First-principles data

the learned potential PET-OMat, at its own relaxed structure and not DFT's gives Co3WN5 (space group P3) a volume V after geometry optimisation with a machine-learned force field of 18.31 Å³ per atom, a MLIP formation energy (MLIP-relaxed structures) of 0.020 eV per atom and a ΔE_MLIP vs. competing phases (all phases MLIP-relaxed) of 136 meV per atom.